PBEsol gives V3Co4Ge4 in Immm a formation energy from the elements of -0.24 eV/atom. PET-OMat-S (machine-learned potential) gives Cd2Hg2SeTe3 in P1 a VRH shear modulus G of 13.09 GPa, a VRH-averaged elastic modulus E of 34.97 GPa, a maximum zone-centre phonon frequency ω_max of the modelled cell of 156.0 1/cm, an energy relative to the Amm2 ordering of 2.551 meV atom⁻¹, a ν (Hill average) of 0.336 and a polycrystalline longitudinal elastic wave velocity vl of 2.868 km s⁻¹. r²SCAN predicts that CaAl2P2 in R-3m has a density of 2.425 g/cm^3, a mean distance to the closest neighbouring atom of 2.528 Å, a lattice parameter a of 3.841 Å, a lattice parameter c of 25.09 Å and an average P-site bond length (3 nearest neighbors) of 2.429 Å. r²SCAN predicts that RbBrCl2 in R-3m (+2% biaxial strain in the (0001) plane) (remark: doubtful) has a directional harmonic mean hole mass ⟨1/mh*⟩⁻¹ of 2.122 m_e. PET-OMat-S+D3(BJ) (machine-learned potential) predicts that Mg2VO3 in Immm (-2% strain applied along the [010] axis) has a strain-induced change in total energy of 4.051 meV atom⁻¹ and a tension-positive uniaxial stress of -7.017 GPa. mBEEF gives Sr5BiPO2 in Cm a formation energy from the elements of -1.88 eV/atom. r²SCAN gives SrPbSn2O6 in P4/nbm an average volume per atom of 13.4 Å³/atom. PBEsol predicts that La2AuHgSi2 in P-6m2 has an average volume per atom of 23.4 Å³/atom. PBEsol+SOC predicts that Ag5Al6 in Immm has a density of states within about 0.4 eV of the Fermi energy of 0.336 states/eV per atom. HSE06 gives ZnN6 in C2 (biaxial ε∥ = +2.4%, (010) plane) a computed band gap of 5.04 eV. r²SCAN gives Pt2TeSe in P4/mmm a density of 12.49 g/cm^3, a mean distance to the closest neighbouring atom of 2.696 Å, a lattice parameter a of 3.837 Å, a lattice parameter c of 5.391 Å and an average Te-site bond length (6 nearest neighbors) of 2.707 Å. r2SCAN+D3(BJ) predicts that ZrHfS3Se in Cm has an average Hf-site bond length (6 nearest neighbors) of 2.569 Å. AK13 predicts that β-TeO2 in Pbca (biaxial ε∥ = -4.5%, (001) plane) has a directional harmonic mean hole mass ⟨1/mh*⟩⁻¹ of 0.973 m_e. HSE06 predicts that FeNb2O6 in P42/mnm has a magnetic moment per atom of 0.44 μ_B/atom. r²SCAN predicts that Y2CuAgSe4 in Pm has a formation energy from the elements of -1.42 eV/atom. PBEsol predicts that Ba3V2O6 in I4/mmm (remark: doubtful: two programs disagree under PBEsol) has a maximum spin magnetic moment on a single atom of 1.087 μ_B. PBEsol predicts that TaIr3O8 in R-3 (remark: without LO-TO splitting) has a highest phonon wavenumber at q = 0 (without LO–TO splitting) of 706 1/cm. PET-OMat-S (machine-learned potential) predicts that Zr2Fe2Cu in C2/c (remark: without LO-TO splitting) has a highest phonon wavenumber at q = 0 (without LO–TO splitting) of 267 1/cm. EAM (force field) gives TiPd2Au4 in C2/m a VRH shear modulus G of 31.25 GPa, a VRH-averaged elastic modulus E of 87.94 GPa, a ν (Hill average) of 0.407, a polycrystalline longitudinal elastic wave velocity vl of 3.645 km s⁻¹, a transverse acoustic velocity vT in polycrystalline form of 1.444 km s⁻¹ and a Debye characteristic temperature from elastic data of 191.0 K. HSE06 predicts that K2TeI2Br2 in P42/mnm has an energy relative to the Fmmm ordering of 8.380 meV atom⁻¹. r2SCAN0 gives Bi2VAsO8 in I-4 a computed minimum direct band gap of 4.625 eV and a median energy of optical excitations of 8.729 eV. HSE06 gives CsCaSbCl6 in P312 (biaxial ε∥ = -0.5%, (0001) plane) a computed minimum direct band gap of 4.465 eV, a median energy of optical excitations of 9.150 eV, a strain-induced change in total energy of 0.184 meV atom⁻¹ and an average in-plane stress (σxx + σyy)/2 (tensile > 0) of -0.138 GPa. mBEEF gives Ti8In in I4/mmm a density of states within about 0.2 eV of the Fermi energy of 1.100 states/eV per atom. SevenNet-l3i5 (machine-learned potential) predicts that Ba7In3O2 in Cmmm has an average volume per atom of 34.6 Å³/atom.